Simulation summary

orthorhombic ordered InTe₀.₅S₀.₅ in #31, (110) facet, 15.6 Å thin film by AM05 => ionization energy 4.90 eV